DFT results

| Formula | Symmetry | Functional | Shortest Pt nearest-neighbor distance [angstrom] |
|---|---|---|---|
| monoclinic PtTi | #12 | PBEsol | 2.619 |